DFT results

Compound, Symmetry, Functional, States at the Fermi level [per eV per atom]
La5Si3N, I4/mcm, r2SCAN, 0.62